Calculated properties

Task: estimate the DFT-PBEsol result for ordered Mg0.5Zn0.5Lu in P4/mmm, no. 123.
Answer: electron-phonon resistivity at 300 K 46 uOhm cm

Task: estimate the DFT-r2SCAN result for PtTaSr in P4/nmm, no. 129.
Answer: electron-phonon resistivity at 300 K 43 uOhm cm

Q: What does DFT-PBEsol give for Ga2Pt2ScSr in P-3m1, no. 164?
A: The electron-phonon resistivity at 300 K is 24 uOhm cm.

Task: estimate the DFT-r2SCAN result for SrCuGa3 in I4mm.
Answer: electron-phonon resistivity at 300 K 13 uOhm cm

Task: estimate the DFT-PBEsol result for ZrHfGe2Sb2 in P4mm (on the lattice of ZrNbGe2Sb2).
Answer: electron-phonon resistivity at 300 K 17 uOhm cm

Q: What does DFT-r2SCAN give for Al5Ag3 in P2/m, no. 10?
A: The electron-phonon resistivity at 300 K is 8 uOhm cm.

Task: estimate the DFT-r2SCAN result for PtZr3 in Pm-3n, no. 223 (lattice fixed to that of Ti3Pt).
Answer: electron-phonon resistivity at 300 K 42 uOhm cm

Task: estimate the DFT-r2SCAN result for trigonal barium silicide in P-3m1, no. 164.
Answer: electron-phonon resistivity at 300 K 32 uOhm cm

Q: What does DFT-r2SCAN give for ZnNiBa in P-6m2, no. 187?
A: The electron-phonon resistivity at 300 K is 23 uOhm cm.

Task: estimate the DFT-PBEsol result for GaAuYMg in F-43m, no. 216.
Answer: electron-phonon resistivity at 300 K 14 uOhm cm

Q: What does DFT-PBEsol give for Pt2Zn2Sn in P-3m1?
A: The electron-phonon resistivity at 300 K is 15 uOhm cm.

Q: What does DFT-PBEsol give for AlMo2Ti3 in P4/mmm, no. 123?
A: The electron-phonon resistivity at 300 K is 29 uOhm cm.

Task: estimate the DFT-r2SCAN result for IrRuZrSc in F-43m, no. 216.
Answer: electron-phonon resistivity at 300 K 15 uOhm cm

Q: What does DFT-r2SCAN give for Al2V in Cmmm, no. 65 (lattice fixed to that of TiAl2)?
A: The electron-phonon resistivity at 300 K is 37 uOhm cm.

Q: What does DFT-PBEsol give for Ta2Nb3Ge in R-3m?
A: The electron-phonon resistivity at 300 K is 55 uOhm cm.

Task: estimate the DFT-PBEsol result for ZnPt3V2 in P4/mmm, no. 123.
Answer: electron-phonon resistivity at 300 K 16 uOhm cm